DFT results

When dicarbonyl(methylcyclopentadienyl)(nitrosyl)molybdenum adsorbed on a full inhibitor layer of (dimethylamino)trimethylsilane (bound by SiMe3(NMe2) + H* → SiC3H9* + C2H7N; 2.7 per nm²), less one molecule per cell, on amorphous Al2O3 with 7.2 OH per nm² (1.11 nm² cell) is calculated with transition-state theory on r²SCAN+rVV10 (remark: not checked against measurements; one patch of a glass that a learned potential made; the slab has a lower form; with estimated vibrations), the activation energy for molecular desorption from the Arrhenius equation at 250 °C is 0.81 eV, the log10 of the frequency factor for molecular desorption in s⁻¹ at 250 °C is 19.6, the base-10 logarithm of the rate constant for desorption of the intact molecule in s⁻¹ at 150 °C is 9.9, the base-10 logarithm of the rate constant for desorption of the intact molecule in s⁻¹ at 250 °C is 11.8 and the base-10 logarithm of the rate constant for desorption of the intact molecule in s⁻¹ at 350 °C is 13.0.
We ran transition-state theory on optB88-vdW//r²SCAN+rVV10 on bis(ethylbenzene)molybdenum adsorbed on a full inhibitor layer of bis(dimethylamino)dimethylsilane (bound by SiMe2(NMe2)2 → SiC4H12N* + C2H6N*; 1.3 per nm²), less one molecule per cell, on bare W(110) (1.48 nm² cell) (remark: not checked against measurements; a structure isn't fully relaxed; crowded by its periodic images; with estimated vibrations) and found that its activation energy for molecular desorption from the Arrhenius equation at 250 °C is 2.84 eV, its base-10 logarithm of the rate constant for desorption of the intact molecule in s⁻¹ at 150 °C is -13.9, its base-10 logarithm of the rate constant for desorption of the intact molecule in s⁻¹ at 250 °C is -7.4 and its base-10 logarithm of the rate constant for desorption of the intact molecule in s⁻¹ at 350 °C is -3.1.
We ran transition-state theory on r²SCAN+rVV10 on bis(ethylbenzene)molybdenum adsorbed on a full inhibitor layer of bis(dimethylamino)dimethylsilane (bound by SiMe2(NMe2)2 + H* → SiC4H12N* + C2H7N; 2.1 per nm²), less one molecule per cell, on non-crystalline SiO2 with 4.1 surface OH groups per square nanometer (1.45 nm² cell) (remark: not checked against measurements; one patch of a glass that a learned potential made; the reference layer relaxed to a lower form; the slab has a lower form; with estimated vibrations) and found that its activation energy for molecular desorption from the Arrhenius equation at 250 °C is 0.81 eV, its log10 of the frequency factor for molecular desorption in s⁻¹ at 250 °C is 18.4, its base-10 logarithm of the rate constant for desorption of the intact molecule in s⁻¹ at 150 °C is 8.8, its base-10 logarithm of the rate constant for desorption of the intact molecule in s⁻¹ at 250 °C is 10.7 and its base-10 logarithm of the rate constant for desorption of the intact molecule in s⁻¹ at 350 °C is 11.9.
When H2 adsorbed on a full inhibitor layer of acetic acid (bound by AcOH + OH* → C2H3O2* + H2O; 3.9 per nm²) on amorphous Ta2O5 with 4.7 OH per nm² (1.27 nm² cell) is calculated with transition-state theory on HSE06-D3(BJ)//r²SCAN+rVV10 (remark: r2SCAN+rVV10 missed its lab check on layers' densities and losses; one patch of a glass that a learned potential made; the reference surface relaxed to a lower form; the slab has a lower form), the activation energy for molecular desorption from the Arrhenius equation at 250 °C is 0.02 eV, the base-10 logarithm of the rate constant for desorption of the intact molecule in s⁻¹ at 150 °C is 12.6, the base-10 logarithm of the rate constant for desorption of the intact molecule in s⁻¹ at 250 °C is 12.7, the base-10 logarithm of the rate constant for desorption of the intact molecule in s⁻¹ at 350 °C is 12.7 and the base-10 logarithm of the rate constant for desorption of the intact molecule in s⁻¹ at 450 °C is 12.7.
We ran transition-state theory on r²SCAN+rVV10 on (cyclopentadienyl)tris(dimethylamido)hafnium adsorbed on a full inhibitor layer of N,N-dimethylaniline (bound by PhNMe2 → C8H10N* + ½ H2; 1.9 per nm²), less one molecule per cell, on clean (0001) facet of Ru (1.57 nm² cell) (remark: not checked against measurements; with estimated vibrations) and found that its activation energy for molecular desorption from the Arrhenius equation at 250 °C is 1.30 eV, its log10 of the frequency factor for molecular desorption in s⁻¹ at 250 °C is 19.1, its base-10 logarithm of the rate constant for desorption of the intact molecule in s⁻¹ at 150 °C is 3.6, its base-10 logarithm of the rate constant for desorption of the intact molecule in s⁻¹ at 250 °C is 6.6 and its base-10 logarithm of the rate constant for desorption of the intact molecule in s⁻¹ at 350 °C is 8.6.
When tricarbonyl(trimethylenemethane)ruthenium adsorbed on a full inhibitor layer of butanal (bound by butanal + H* → C4H9O*; 3.0 per nm²) on hydroxylated (-111) surface of monoclinic ZrO2, with 4.5 bridging OH groups per nm² (1.33 nm² cell) is calculated with transition-state theory on ωB97M-V//r²SCAN+rVV10 (remark: not checked against measurements; with estimated vibrations), the activation energy for molecular desorption from the Arrhenius equation at 250 °C is 0.56 eV, the base-10 logarithm of the rate constant for desorption of the intact molecule in s⁻¹ at 150 °C is 10.9, the base-10 logarithm of the rate constant for desorption of the intact molecule in s⁻¹ at 250 °C is 12.2 and the base-10 logarithm of the rate constant for desorption of the intact molecule in s⁻¹ at 350 °C is 13.0.
We ran transition-state theory on optB88-vdW//r²SCAN+rVV10 on dichlorobis(cyclopentadienyl)hafnium adsorbed on a full inhibitor layer of acetylacetone (enol) (bound by Hacac → C5H7O2* + ½ H2; 2.7 per nm²), less one molecule per cell, on bare Cu(111) (1.48 nm² cell) (remark: not checked against measurements; the inhibitors move aside, over an unknown barrier; with estimated vibrations) and found that its activation energy for molecular desorption from the Arrhenius equation at 250 °C is 1.07 eV, its base-10 logarithm of the rate constant for desorption of the intact molecule in s⁻¹ at 150 °C is 4.9, its base-10 logarithm of the rate constant for desorption of the intact molecule in s⁻¹ at 250 °C is 7.4 and its base-10 logarithm of the rate constant for desorption of the intact molecule in s⁻¹ at 350 °C is 9.0.
When MoOF4 adsorbed on a full inhibitor layer of (dimethylamino)trimethylsilane (bound by SiMe3(NMe2) → SiC5H14N* + ½ H2; 2.0 per nm²), less one molecule per cell, on bare Mo(110) (1.54 nm² cell) is calculated with transition-state theory on optB88-vdW//r²SCAN+rVV10 (remark: not checked against measurements; with estimated vibrations), the activation energy for molecular desorption from the Arrhenius equation at 400 °C is 3.84 eV, the base-10 logarithm of the rate constant for desorption of the intact molecule in s⁻¹ at 250 °C is -19.8, the base-10 logarithm of the rate constant for desorption of the intact molecule in s⁻¹ at 400 °C is -11.5 and the base-10 logarithm of the rate constant for desorption of the intact molecule in s⁻¹ at 550 °C is -6.3.